First-principles data

MnTiVSe₄ in Cm (parallel magnetic moments) was studied in WC, where its density of states within about 0.4 eV of the Fermi level equals 0.711 states/eV per atom, its spin polarisation near the Fermi level equals 2.47 % and its largest spin moment on one atom equals 3.425 μB.
Au₅GaP in P4/mmm was studied in HSEsol, where its volume equals 17.2 Å³/atom.
Within SevenNet-l3i5 (machine-learned potential), Rh₃Sn₄ in R3̄m is found to have a formation energy of -0.39 eV/atom.
InS in P-3m1 was studied in PET-OMAD-S+D3(BJ) (machine-learned potential), where its elastic constant C44 equals 24.96 GPa and its Poisson's ratio (Hill average) equals 0.263.
Within r2SCAN+rVV10, Hf₂Ni₂AlAs in I4̄2d (uniaxial strain ∥ [001]: +2%) (remark: doubtful) is found to have a hole mass (harmonic mean over directions) of 0.648 m_e.
BaSrTi2O6 in P4/mmm (on the lattice of BaSrZr2O6) was studied in r²SCAN (remark: doubtful), where its hole mass (harmonic mean over directions) equals 1.327 m_e.
C₂H₆N₁₀O₂ in P1̄ (under biaxial strain of +2% in the (001) plane, other dimensions fixed) was studied in r2SCAN+D3(BJ) (remark: doubtful: two programs disagree under rVV10), where its hole mass (harmonic mean over directions) equals 7.596 m_e.
Within rVV10, S₇O₆F₃₀ in R3̄ is found to have a bulk modulus of 12 GPa.
NiPd₂In₃ in P3m1 was studied in SevenNet-l3i5 (machine-learned potential), where its lowest optical phonon at the zone centre (negative if imaginary) equals 36.06 cm⁻¹.
Nb7C2N5 in Immm (+1% biaxial strain in the (010) plane) was studied in GGA-PBEsol, where its density of states within about 0.4 eV of the Fermi level equals 0.431 states/eV per atom, its energy relative to the unstrained cell equals 4.235 meV/atom and its mean in-plane stress, positive in tension equals 6.443 GPa.
AlNbCN in P4/mmm was studied in PET-OMat-S (machine-learned potential), where its elastic constant C44 equals 86.85 GPa, its highest zone-centre vibration of the computed cell equals 667.8 cm⁻¹, its Poisson's ratio (Hill average) equals 0.280, its longitudinal speed of sound in a polycrystal equals 8.409 km/s, its transverse speed of sound in a polycrystal equals 4.647 km/s and its elastic Debye temperature equals 705.7 K.
Within MACE-MPA-0+D3(BJ) (machine-learned potential), Bi₃InS₆ in R3m is found to have a volume of 24.9 Å³/atom.